Simulation summary

Calculations on H interstitial in 1:1:2 (In:Ga:Zn) amorphous In-Ga-Zn oxide (162-atom cell, configuration 8) with HISS + transition-state theory with r2SCAN prefactors (remark: a learned potential made the glass; the activation energy is too high, to judge by measurements) yield a log10 of the defect's diffusivity in cm²/s (charge +1, at 100 °C) of -17.2, a log10 of the defect's diffusivity in cm²/s (charge +1, at 200 °C) of -13.9, a log10 of the defect's diffusivity in cm²/s (charge +1, at 300 °C) of -11.8 and a log10 of the defect's diffusivity in cm²/s (charge +1, at 400 °C) of -10.4.

Calculations on an O vacancy in amorphous In-Ga oxide (In:Ga = 1:1) (180-atom sample no. 1) with HSE06 + transition-state theory with r2SCAN prefactors (remark: a learned potential made the glass; not checked against measurements) yield a log10 of the defect's diffusivity in cm²/s (at 100 °C, Fermi level at the conduction band minimum, with trapping at charge 0) of -21.4, a log10 of the defect's diffusivity in cm²/s (at 200 °C, Fermi level at the conduction band minimum, with trapping at charge 0) of -17.2, a log10 of the defect's diffusivity in cm²/s (at 300 °C, Fermi level at the conduction band minimum, with trapping at charge 0) of -14.5 and a log10 of the defect's diffusivity in cm²/s (at 400 °C, Fermi level at the conduction band minimum, with trapping at charge 0) of -12.6.

Calculations on V_O in amorphous Ga-Zn-O (Ga:Zn = 2:1 at. ratio) (168-atom cell, configuration 8) with HISS + transition-state theory with r2SCAN prefactors (remark: a learned potential made the glass; not checked against measurements; corrected for the glass's own relaxation) yield a log10 of the defect's diffusivity in cm²/s (charge +2, at 100 °C) of -24.8, a log10 of the defect's diffusivity in cm²/s (charge +2, at 200 °C) of -19.9, a log10 of the defect's diffusivity in cm²/s (charge +2, at 300 °C) of -16.8 and a log10 of the defect's diffusivity in cm²/s (charge +2, at 400 °C) of -14.6.

With HSE06 (relaxed in HSE06) + transition-state theory with r2SCAN prefactors, we obtain for interstitial H in amorphous InGaZnO4 of low density (4.75 g/cm³) (168-atom sample no. 1) (remark: a learned potential made the glass; the activation energy is too high, to judge by measurements) a log10 of the defect's diffusivity in cm²/s (at 100 °C, Fermi level at the conduction band minimum, with trapping at charge -1) of -16.0, a log10 of the defect's diffusivity in cm²/s (at 200 °C, Fermi level at the conduction band minimum, with trapping at charge -1) of -13.1, a log10 of the defect's diffusivity in cm²/s (at 300 °C, Fermi level at the conduction band minimum, with trapping at charge -1) of -11.1 and a log10 of the defect's diffusivity in cm²/s (at 400 °C, Fermi level at the conduction band minimum, with trapping at charge -1) of -9.8.

Calculations on H interstitial in 2:3:1 (In:Ga:Zn) amorphous In-Ga-Zn oxide (174-atom cell, configuration 8) with HSE06 + transition-state theory with r2SCAN prefactors (remark: a learned potential made the glass; the activation energy is too high, to judge by measurements) yield a log10 of the defect's diffusivity in cm²/s (charge +1, at 100 °C) of -18.6, a log10 of the defect's diffusivity in cm²/s (charge +1, at 200 °C) of -14.9, a log10 of the defect's diffusivity in cm²/s (charge +1, at 300 °C) of -12.6 and a log10 of the defect's diffusivity in cm²/s (charge +1, at 400 °C) of -10.9.

With r2SCAN + transition-state theory, we obtain for V_O in a-In-Ga-Zn-O (In:Ga:Zn = 1:2:1) (171-atom cell, configuration 3) (remark: a learned potential made the glass; not checked against measurements; corrected for the glass's own relaxation) a log10 of the defect's diffusivity in cm²/s (at 100 °C, Fermi level at the conduction band minimum, with trapping at charge 0) of -21.9, a log10 of the defect's diffusivity in cm²/s (at 200 °C, Fermi level at the conduction band minimum, with trapping at charge 0) of -17.6, a log10 of the defect's diffusivity in cm²/s (at 300 °C, Fermi level at the conduction band minimum, with trapping at charge 0) of -14.7 and a log10 of the defect's diffusivity in cm²/s (at 400 °C, Fermi level at the conduction band minimum, with trapping at charge 0) of -12.7.

With HISS + transition-state theory with r2SCAN prefactors, we obtain for interstitial H in non-crystalline Ga-Zn oxide of metal ratio Ga:Zn = 1:5 (150-atom cell, configuration 1) (remark: a learned potential made the glass; the activation energy is too high, to judge by measurements; the highest saddle's energy is only estimated) a log10 of the defect's diffusivity in cm²/s (charge +1, at 100 °C) of -20.3, a log10 of the defect's diffusivity in cm²/s (charge +1, at 200 °C) of -16.2, a log10 of the defect's diffusivity in cm²/s (charge +1, at 300 °C) of -13.6 and a log10 of the defect's diffusivity in cm²/s (charge +1, at 400 °C) of -11.7.

With HSE06 (relaxed in HSE06) + transition-state theory with r2SCAN prefactors, we obtain for V_O in amorphous Ga-Zn-O (Ga:Zn = 1:1 at. ratio) (162-atom cell, configuration 3) (remark: a learned potential made the glass; not checked against measurements) a log10 of the defect's diffusivity in cm²/s (charge +2, at 100 °C) of -21.3, a log10 of the defect's diffusivity in cm²/s (charge +2, at 200 °C) of -16.7, a log10 of the defect's diffusivity in cm²/s (charge +2, at 300 °C) of -13.8 and a log10 of the defect's diffusivity in cm²/s (charge +2, at 400 °C) of -11.7.

With r2SCAN + transition-state theory, we obtain for an O vacancy in amorphous In-Ga-Zn oxide (In:Ga:Zn = 1:4:1) (174-atom sample no. 2) (remark: a learned potential made the glass; not checked against measurements) a log10 of the defect's diffusivity in cm²/s (charge +2, at 100 °C) of -16.6, a log10 of the defect's diffusivity in cm²/s (charge +2, at 200 °C) of -13.5, a log10 of the defect's diffusivity in cm²/s (charge +2, at 300 °C) of -11.5 and a log10 of the defect's diffusivity in cm²/s (charge +2, at 400 °C) of -10.1.

With HISS + transition-state theory with r2SCAN prefactors, we obtain for H interstitial in 2:1:1 (In:Ga:Zn) amorphous In-Ga-Zn oxide (sample mean) (remark: a learned potential made the glass; the activation energy is too high, to judge by measurements) a log10 of the defect's diffusivity in cm²/s (charge +1, at 100 °C) of -19.8, a log10 of the defect's diffusivity in cm²/s (charge +1, at 200 °C) of -15.9, a log10 of the defect's diffusivity in cm²/s (charge +1, at 300 °C) of -13.4 and a log10 of the defect's diffusivity in cm²/s (charge +1, at 400 °C) of -11.6.

Calculations on interstitial H in amorphous In-Ga-Zn oxide (In:Ga:Zn = 2:1:2) (mean over samples) with r2SCAN + transition-state theory (remark: a learned potential made the glass; the activation energy is too high, to judge by measurements) yield a log10 of the defect's diffusivity in cm²/s (at 100 °C, Fermi level at the conduction band minimum, with trapping at charge -1) of -18.0, a log10 of the defect's diffusivity in cm²/s (at 200 °C, Fermi level at the conduction band minimum, with trapping at charge -1) of -14.5, a log10 of the defect's diffusivity in cm²/s (at 300 °C, Fermi level at the conduction band minimum, with trapping at charge -1) of -12.3 and a log10 of the defect's diffusivity in cm²/s (at 400 °C, Fermi level at the conduction band minimum, with trapping at charge -1) of -10.7.